huntite-type YAl$_{3}$B$_{4}$O$_{12}$, point defect $\mathrm{Zn_{Al}}$, substituted fraction x = 1/6 by DFT-r2SCAN => lattice parameter a 9.330 Å, length of lattice vector c 7.318 Å, average bond length at the dopant site (6 nearest neighbors) 2.032 Å, per-atom volume change ΔV/V$_{0}$ 2.095 %
HfGa2-type TiAl$_{2}$ by DFT-r2SCAN => lattice parameter a 3.948 Å, length of lattice vector c 24.16 Å, density 3.592 g/cc, mean nearest-neighbour distance 2.726 Å, minimum interatomic distance 2.720 Å [experimental value: a = 3.976, c = 24.36 Å (HfGa2 type), density 3.512 g/cm³ (X-ray density)]
tetragonal ordered AlAs$_{0.75}$Sb$_{0.25}$ [I$\bar{4}$2m] by DFT-r2SCAN => lattice parameter a 5.808 Å, length of lattice vector c 11.58 Å
tetragonal K$_{2}$NiBr$_{5}$ [P4/mmm], point defect $\mathrm{Cl_{Br}}$ (5-fold site), substituted fraction x = 1/20 by DFT-r2SCAN (remark: doubtful) => lattice parameter a 7.120 Å, length of lattice vector c 5.033 Å
cubic ZnIn$_{2}$ [Fm$\bar{3}$m], point defect $\mathrm{Ge_{In}}$, substituted fraction x = 1/16 by DFT-r2SCAN => lattice parameter a 6.517 Å, average bond length at the dopant site (4 nearest neighbors) 2.713 Å, per-atom volume change ΔV/V$_{0}$ -1.165 %
tetragonal YbRhIn$_{5}$ [P4/mmm], point defect $\mathrm{Ta_{Yb}}$, substituted fraction x = 1/4 by DFT-r2SCAN => lattice parameter a 4.592 Å, length of lattice vector c 7.362 Å, average bond length at the dopant site (12 nearest neighbors) 3.150 Å, per-atom volume change ΔV/V$_{0}$ -2.448 %
Mn2Fe5Ni7 [P4/mmm], Co substituting for Ni (site 1 of 4), 7.14% Co by DFT-PBEsol => lattice parameter a 2.451 Å, length of lattice vector c 24.77 Å, average bond length at the dopant site (12 nearest neighbors) 2.448 Å, per-atom volume change ΔV/V$_{0}$ -0.530 %
rhombohedral Pd$_{3}$Tl$_{2}$Se$_{2}$ [R$\bar{3}$m], point defect $\mathrm{S_{Se}}$, substituted fraction x = 1/8 by DFT-r2SCAN => lattice parameter a 5.853 Å, length of lattice vector c 14.95 Å, average bond length at the dopant site (3 nearest neighbors) 2.339 Å, per-atom volume change ΔV/V$_{0}$ -0.643 %